DFT results

Calculations on SrAuAl₂ (space group Cmcm) with r²SCAN yield a L* value of 75, a CIELAB a* of 0.00, a CIE 1976 b* coordinate of -2 and a chroma (C*_ab) of 2. With r2SCAN+U, we obtain for Cu₂VO₄(OH) (space group P2₁2₁2₁) a ΔE_f of -1.47 eV per atom.